DFT results

Ta3NbN4O4 (Cm) (+3% biaxial strain in the (001) plane) was studied in PBEsol, where its conduction-band effective mass equals 1.11 mₑ. Within PBE, AgBiO₁₂V₄ (P1̄) ([010] axis strained by +3%, remaining dimensions unchanged) is found to have a calculated band gap of 1.51 eV. Ag₂In₂Sn (Cm) was studied in PET-OMAD-S (machine-learned potential), where its frequency of the lowest Γ-point optical mode (negative values denote imaginary frequencies) equals 47.20 cm^-1. In2PAs (R3m) (+2.4% biaxial strain in the (0001) plane) was studied in GFN1-xTB (tight binding), where its E_strained − E_unstrained equals 9.507 meV atom⁻¹ and its average in-plane stress (tensile positive) equals 2.302 GPa. Within SevenNet-l3i5 (machine-learned potential), CIn₂Te (R3m) (+1.5% [0001] uniaxial strain) is found to have a V/N of 25.5 A^3/atom. Within PET-OMat-S (machine-learned potential), CNb₃S₂ (P3̄m1) is found to have a V/N of 14.8 A^3/atom. Within PET-OMat-S+D3(BJ) (machine-learned potential), ordered Ta₀.₅Nb₀.₅Sb (C2) is found to have a B_0 of 143 GPa. Ge₃N₈SiSn₂ (Cm) (+0.5% (001) biaxial strain) was studied in r²SCAN, where its E_strained − E_unstrained equals 0.962 meV atom⁻¹ and its average in-plane stress (tensile positive) equals 2.744 GPa. Within r²SCAN, In2SiGeO7 (Cm) (on the lattice of Y2SiGeO7) is found to have an avg. NN distance r_NN of 1.790 Å and a mean distance between the indium site and the 6 closest atoms of 2.253 Å. C₇GeSnV₇ (P3m1) was studied in r²SCAN, where its near-Fermi-level density of states (DOS, window half-width ≈ 0.4 eV) equals 0.646 states/eV per atom. Within AM05, Ga6N5P (P3m1) is found to have a near-Fermi-level density of states (DOS, window half-width ≈ 0.4 eV) of 0.047 states/eV per atom. As measured, FeNi3 (Pm-3m) has an ordered moment of 2.97 μB (Cu3Au type (L1_2), for Fe, 298 K, neutron diffraction and magnetization). Within PBE, L12 FeNi₃ is found to have a near-Fermi-level density of states (DOS, window half-width ≈ 0.2 eV) of 0.733 states/eV per atom, a Fermi velocity averaged over the Fermi surface of 3.008 10⁵ m/s, a spin polarization near the Fermi level of -57.79 % and a maximum atom-resolved spin moment of 2.851 μ_B.